- HfZrN2 [#51]: r2SCAN density 10.44 g/cm³, mean distance to the nearest neighbour 2.280 Å, lattice constant a 5.459 Å, lattice constant b 3.164 Å, lattice constant c 5.481 Å, mean distance from the Hf site to its 6 nearest neighbours 2.280 Å
- layered perovskite Nb2Sr2O7 [#36]: r2SCAN+rVV10 formation energy -3.25 eV per atom
- AgIn4LaS8 [#160]: PET-OMat-S (machine-learned potential) volume 25.0 Å³ per atom
- HgCaCl2 [#166], +1.12% shear strain between [0001] and [11-20]: r2SCAN mean distance to the nearest neighbour 3.039 Å, shortest distance from Cl to its first shell of neighbours 2.739 Å, longest distance from Cl to its first shell of neighbours 2.739 Å
- PbCdSnS3 [P3m1], +1.5% biaxial strain in the (0001) plane, other dimensions held: LDA computed smallest direct gap 0.281 eV
- Tl3H2F [I4/mmm]: GW (G0W0 from r2SCAN) computed band gap 1.04 eV
- SnCu6Sb [#225]: PET-OMat-S (machine-learned potential) (remark: without LO-TO splitting) highest zone-center phonon frequency 199 cm⁻¹
- GaCu2Zr [#194]: HSE06 density of states within about 0.2 eV of the Fermi level 0.320 states/eV per atom
- SnScMg2 [#123]: HISS elastic Debye temperature 407.4 K
- In3Al3P5N [P3m1]: HSE03 computed smallest direct gap 0.241 eV
- HgK2GeSe4 [#121]: B1WC computed band gap 2.54 eV
- W4Se3STe4 [Cm]: rVV10 volume 24.1 Å³ per atom